First-principles data

Compound	System	Theory	Remark	Result
hydroxylated monoclinic HfO2(-111) with terminal and bridging OH densities of 2.3 and 2.3 nm⁻² respectively	band of the antisymmetric C-H stretch of CH3 bonded to Si (mixed with the antisymmetric C-H stretch of CH3 bonded to N; 5 modes per cell) at the reacting site after the step O-H* + SiMe2(NMe2)2 → O-SiMe2(NMe2)* + HNMe2, 1.3 nm² cell	rev-vdW-DF2	such values missed their lab check in r2SCAN+rVV10; the product may have lower forms	harmonic wavenumber (intensity-weighted mean) 3002 cm-1
SiO2 on Si0.75Ge0.25(110) strained to the silicon lattice	Si dangling bond (backed by three Si, a centre of the Pb family) near the interface, 0.9 Å into the Si0.75Ge0.25 from interface 1, total charge 0, reaction: Si• + HCl → Si-Cl + H	r2SCAN+rVV10	one path at one site in one model; the released atom ends up bonded, not free; not checked against measurements	forward barrier 0.18 eV